Calculated properties

Within TASK, neutral antisite Au on the Rh sublattice in RhAu2Zn3 (space group P4/mmm) (24-atom cell) is found to have a density of states within about 0.4 eV of the Fermi level of 0.257 states/eV per atom.
Within PET-OMat-S (machine-learned potential), a neutral Co vacancy defect (next to 8 Co, 2 Nb, 1 Ta and 1 W) in TaNbW2Co12 (space group P3m1) (48-atom cell, from the pure elements) is found to have a formation energy of 1.97 eV.
Within r2SCAN meta-GGA, Ti7Sn4 (space group C2/m) is found to have a density of states within about 0.4 eV of the Fermi level of 0.962 states/eV per atom.
Mg4AgGa5 (101) (space group P4/mmm) (6.0 Å film) was studied in DFT-LDA (remark: doubtful: the cells may differ in a second way, such as a distortion that only some of them made, so their differences needn't come from the stated change), where its work function equals 4.20 eV.
A sheet of Mg2NiBr6 (space group C2/m) (2 layers) was studied in r²SCAN+rVV10, where its cleavage energy equals 0.21 J/m².
Hf2ZrMo3N6 (space group P-62m) was studied in PET-OMat-S (machine-learned potential), where its bulk modulus equals 294 GPa.
Ba6Mo3WO18 (space group R3) was studied in HSE06 hybrid DFT, where its density equals 6.323 g/cm³, its mean distance to the nearest neighbour equals 2.064 Å, its lattice constant a equals 10.13 Å, its lattice constant c equals 14.03 Å, its mean distance from W to its 3 nearest neighbours equals 1.815 Å and its mean distance from Mo to its 3 nearest neighbours equals 1.782 Å.
Within r2SCAN meta-GGA, Mn replacing Co (site 3 of 3) in Co3NiCu3 (space group R3m) (8.33% Mn) is found to have a density of states within about 0.4 eV of the Fermi level of 0.726 states/eV per atom, a spin polarisation near the Fermi level of -58.74 %, a net spin moment of the cell of 25.39 μB and a largest spin moment on one atom of 3.471 μB.